Calculated properties

According to r²SCAN, the (10-1) surface of Ge(SO3)2 (P21/c) (ending in O over O, from the bulk band edges) has an electron affinity of 4.81 eV.